{"compound": "Au2InGaTe4", "space_group": "I-42m, #121", "method": "TM", "density of states within about 0.2 eV of the Fermi level [states/eV per atom]": 0.057}